Computed values

| formula | method | energy of formation [eV/atom] |
|---|---|---|
| pyrite-type GeN2 | optB88-vdW | -0.1 |